DFT results

compound & symmetry & case & method & computed band gap [eV] \\
\hline
HfSn2Se6 & R-3, rhombohedral & 2D sheet, 1-layer slab & r2SCAN+D3(BJ) & 0.7 \\
AgZnGaSe3 & Cm, monoclinic & (010) slab, 4.0-Å-thick slab & PBEsol & 1.8 \\
Ta4Pd & Fmmm, orthorhombic & - & PBEsol & 0.0 \\
Nb5Mo4Co & P4/mmm, tetragonal & (110) slab, 6.8-Å-thick slab & HSE06 & 0.0 \\
Ag2TeI4 & I4/m, tetragonal & (100) slab, 12.0-Å-thick slab & HLE17 & 1.0 \\
Rb2TcBr2I4 & C2/m & (001) surface, 18.9 Å film & r2SCAN+SOC & 0.0 \\
TiZn3 & - & (0001) film, about 8 Å thick, with Pt for the outermost Zn & r2SCAN & 0.0 \\
Mg4Co & C2/c, monoclinic & (001) slab, 11.7-Å-thick slab & HISS & 0.0 \\